Calculated properties

ordered ZnS0.8Te0.2 (space group P3m1, #156) by r2SCAN (remark: without LO-TO splitting) → top optical phonon 339 cm⁻¹